Task: estimate the PET-OMat-S (machine-learned potential) result for Hf2Zr2CN3 in R3m (+1% uniaxial strain along [0001]).
Answer: mean atomic volume 12.2 Å3/atom